Calculated properties

[MS1] Sr2PdPtH8 [C2/m]: atomic volume = 12.6 Å³ per atom
[PBEsol] BeTe [P4₂/mnm]: formation energy per atom = -0.28 eV/atom
[PET-MAD-S 1.6+D3(BJ) (machine-learned potential)] YLuGa₂Te₆ [Cm]: bulk modulus B = 27 GPa
[r2SCAN] LaNi₄Zn₂ [I4/mmm]: theoretical VBM–CBM gap = 0.00 eV
[PET-OMAD-S (machine-learned potential)] VTaNbIr [F4̄3m], in the unit cell of TiTaNbIr (remark: without LO-TO splitting): highest-frequency Γ mode without LO–TO splitting = 230 cm-1
[r2SCAN+SOC] MgZnGe₂P₄ [I4̄]: reciprocal of the direction-averaged inverse hole effective mass = 0.264 m0
[r2SCAN] CsPO₃ [Immm]: highest Γ-point phonon frequency of the simulation cell = 1280 cm-1
[r2SCAN] Ti₂AgAl₃ [Cmmm], (010) in-plane biaxial strain of -0.75%: average DOS within approximately ±0.2 eV of the Fermi level = 0.447 states/eV per atom, E_strain = 1.206 meV atom⁻¹, direction-averaged in-plane stress σ_ip (positive for tension) = -1.670 GPa
[r2SCAN] Cs₂NaZnF₆ [Fm3̄m]: lattice constant a = 8.700 Å, density ρ = 4.722 g/cm³, avg. NN distance r_NN = 2.232 Å, smallest first-neighbour distance of cesium = 3.083 Å, longest Cs–neighbour distance in the first coordination sphere = 3.083 Å
[r2SCAN+SOC] CaRh₂TlSi [I4mm], under 5 GPa pressure: average DOS within approximately ±0.2 eV of the Fermi level = 0.387 states/eV per atom
[r2SCAN+D3(BJ)-ATM] AgGeNO [Pmc2₁]: atomic volume = 14.7 Å³ per atom
[HSE06] CdHg₂In₃Sb₃S₃ [Cm] (remark: doubtful: this method may have relaxed the cell to another structure than the given one): E_mix (ref. CdInSbS and HgInSbS, both R3m) = -4.119 meV atom⁻¹